Calculated properties

Task: estimate the DFT-r2SCAN result for MgZn3S4 (P-43m).
Answer: energy spacing of the two uppermost valence bands 0.00 eV

Task: estimate the DFT-r2SCAN result for Sr4Al6PoO12 (I-43m).
Answer: energy spacing of the two uppermost valence bands 0.00 eV